Computed values

Calculations on FeS2O7 (C2, monoclinic) with PBEsol+U+V (U and V by linear response) yield a highest PBEsol+U+V on-site magnetic moment of 3.49 Bohr magnetons.
Calculations on rock-salt CoO (Fm-3m) (element: Co) with PBEsol+U+V (U and V by linear response) yield a highest PBEsol+U+V on-site magnetic moment of 2.60 Bohr magnetons.
With PBEsol+U+V (U and V by linear response), we obtain for tetragonal LiMnO2 (I41/amd) a highest PBEsol+U+V on-site magnetic moment of 3.34 Bohr magnetons.
Calculations on CsNi3F12 (P-3, trigonal) (element: Ni) with PBEsol+U+V (U and V by linear response) yield a highest PBEsol+U+V on-site magnetic moment of 2.14 Bohr magnetons.
Calculations on VTcCl6 (P312, trigonal) (element: Tc) with PBEsol+U+V (U and V by linear response) yield a highest PBEsol+U+V on-site magnetic moment of 2.47 Bohr magnetons.
With PBEsol+U+V (U and V by linear response), we obtain for MnOF (P41212) (element: Mn) a highest PBEsol+U+V on-site magnetic moment of 3.44 Bohr magnetons.
With PBEsol+U+V (U and V by linear response), we obtain for Ca4FeO5 (Cm) (element: Fe) a highest PBEsol+U+V on-site magnetic moment of 3.51 Bohr magnetons.
With PBEsol+U+V (U and V by linear response), we obtain for rhombohedral LaCuO3 (element: Cu) a highest PBEsol+U+V on-site magnetic moment of 0.79 Bohr magnetons.